When a surface Ru atom (bonded to 9 Ru, and to C of the adsorbate; 0.1 Å above the adsorbate-free surface's top heavy atom) beside intact adsorbed CO on bare Ru(0001) slab (adsorbed at a surface density of 0.99 × 10¹⁴ per cm²) is calculated with r2SCAN ΔSCF on r2SCAN+rVV10 geometries, the Fermi-referenced Ru 3d5/2 XPS binding energy calibrated to a single measured peak is 279.91 eV, the binding energy offset of the ruthenium 3d5/2 photoemission peak from the substrate's own peak is -0.09 eV, the initial-state component of the Ru 3d5/2 binding energy shift with respect to the substrate line is -0.24 eV and the final-state term of ΔE_B(Ru 3d5/2) relative to the substrate peak is 0.15 eV.